At the DFT (LDA) level, Li4Si3GeO10 (P1) shows a crystallographic density Dx of 2.821 g/cm^3, a nearest-neighbor distance averaged over all atoms of 1.685 Å, a length of lattice vector a of 4.773 Å, a unit cell dimension b of 5.780 Å, a lattice constant c of 7.893 Å and a mean nearest-neighbour (NN) distance of silicon for a coordination number of 4 of 1.629 Å.
According to DFT-PBEsol, AlCu (#123) has a crystallographic density Dx of 5.779 g/cm^3, a nearest-neighbor distance averaged over all atoms of 2.573 Å, a mean nearest-neighbour (NN) distance of aluminum for a coordination number of 12 of 2.667 Å and a mean nearest-neighbour (NN) distance of copper for a coordination number of 12 of 2.667 Å. As measured, AlCu (η, C2/m) has a density of 5.31 g/cm³.
According to DFT-PBEsol, CaPbHfTiO6 (#6) has a crystallographic density Dx of 7.273 g/cm^3, a nearest-neighbor distance averaged over all atoms of 2.017 Å, a length of lattice vector a of 4.168 Å, a unit cell dimension b of 3.956 Å, a lattice constant c of 7.887 Å and a ∠(a, c) of the conventional cell of 90.06 deg.
At the DFT-PBEsol level, Pd3PtGe2Si2 (#6) shows a crystallographic density Dx of 9.704 g/cm^3, a nearest-neighbor distance averaged over all atoms of 2.455 Å, a length of lattice vector a of 5.675 Å, a unit cell dimension b of 3.540 Å, a lattice constant c of 6.096 Å and a ∠(a, c) of the conventional cell of 90.04 deg.